formula  system  theory  remark  result
MgO  palladium atom occupying a magnesium lattice site (Pd_Mg), net spin 0 μB at charge +2 and 1 μB at charge +1  DFT-HSE06  such energies were too low in their lab check  vertical PL energy, conduction band electron captured by the defect at q = +2 3.26 eV; vertical optical ionization energy, electron to the conduction band, initial charge state +1 6.22 eV; vertical optical emission energy, defect to valence band, charge +1 before capture 0.32 eV; E_abs for hole photoemission to the valence band from q = +2 (vertical) 3.28 eV
monoclinic ZrO2  nitrogen in an interstitial position (N_i), net spin 0 μB at charge +1 and 1 μB at charge 0, in a metastable form at charge +1  DFT-HSE06  a lower electronic state was found; one charge is never the lowest (negative U); the host also self-traps holes; such energies were too low in their lab check  vertical optical emission energy, defect to valence band, charge 0 before capture 0.41 eV